Simulation summary

compound & space group & case & method & vacuum work function [eV] \\
\hline
InY2Se & P6_3/mmc & (10-12) slab & r2SCAN+rVV10 & 2.95 \\
CaBe2Ge2-type Pd2SrSb2 & - & (1 1 1) slab & r2SCAN+rVV10 & 4.07 \\
InLa2Sb & Cmcm & (1 1 1) slab & r²SCAN & 3.34 \\
Be3Co4Ge & P4/mmm & (1 1 2) slab, without spin polarization & r2SCAN+rVV10 & 5.05 \\
IrNiGe2 & P2_1/m & (0 1 1) slab, without spin polarization & r²SCAN & 4.65 \\
layered perovskite MoSr2O4 & - & (1 0 0) slab & PBEsol & 1.84 \\
SnScH & Cmcm & (0 4 1) slab & r²SCAN & 3.89 \\
Ni3Hf2Si & P6_3/mmc & (10-11) slab, without spin polarization & r²SCAN & 3.73 \\